Computed values

crystal & system & functional & remark & result \\
\hline
non-crystalline SnO2 & one H2O molecule & r²SCAN on r²SCAN+rVV10 geometries & not checked against measurements; a learned potential made the glass; for the intact gas, which may also react with the glass & incorporation energy at the lowest-energy site (relative to the isolated gas species, negative if bound, median of 5 supercells) -0.48 eV \\
Si-rich hydrogenated amorphous silicon nitride (a-SiN:H, 13 at.% H, Si52N56H16 supercell) & one N2 molecule & r²SCAN+rVV10 & not checked against measurements; the glass is a bond-switching model; for the intact gas, which may also react with the glass & incorporation energy at the lowest-energy site (relative to the isolated gas species, negative if bound, median of 5 supercells) -0.01 eV; median solution energy over 5 cells with zero-point correction (most favourable site in each, relative to the free gas, negative if bound) 0.03 eV \\
non-crystalline Ga2O3 & one Kr atom & rev-vdW-DF2 on r²SCAN+rVV10 geometries & not checked against measurements; a learned potential made the glass & incorporation energy at the lowest-energy site (relative to the isolated gas species, negative if bound, median of 5 supercells) 1.41 eV \\
amorphous Nb2O5 & one Kr atom & PBE0-D3(BJ) on r²SCAN+rVV10 geometries & not checked against measurements; a learned potential made the glass & incorporation energy at the lowest-energy site (relative to the isolated gas species, negative if bound, median of 5 supercells) 0.32 eV \\
non-crystalline Hf2Si2O5N2 & one He atom & r²SCAN+rVV10 & not checked against measurements; a learned potential made the glass; in some cells a structure isn't fully relaxed & incorporation energy at the lowest-energy site (relative to the isolated gas species, negative if bound, median of 5 supercells) -0.01 eV; median solution energy over 5 cells with zero-point correction (most favourable site in each, relative to the free gas, negative if bound) 0.02 eV \\
amorphous Al3O3N & one triplet O2 molecule & r²SCAN on r²SCAN+rVV10 geometries & not checked against measurements; a learned potential made the glass; the search can miss sites where the gas takes an electron or reacts; in some cells the gas is partly an ion, which semilocal DFT favours, or another electronic state may be lower, or some of the gas's spin passes to the glass & incorporation energy at the lowest-energy site (relative to the isolated gas species, negative if bound, median of 5 supercells) 1.42 eV \\
non-crystalline Na2Si2O5 & one Ar atom & r²SCAN+rVV10 & not checked against measurements; a learned potential made the glass & incorporation energy at the lowest-energy site (relative to the isolated gas species, negative if bound, median of 5 supercells) 0.03 eV; median solution energy over 5 cells with zero-point correction (most favourable site in each, relative to the free gas, negative if bound) 0.05 eV \\